DFT results

At the r2SCAN meta-GGA level, Fe₃LiN (space group P4/mmm, no. 123) shows a net magnetization of 1.60 μ_B/atom.